DFT results

Within DFT (r2SCAN), VFe2Pt3 [P4/mmm] is found to have a lattice parameter a of 2.715 Å, a c lattice constant of 11.34 Å, a volumetric mass density of 14.86 g/cm³, an average nearest-neighbor distance of 2.678 Å and a shortest interatomic distance of 2.678 Å.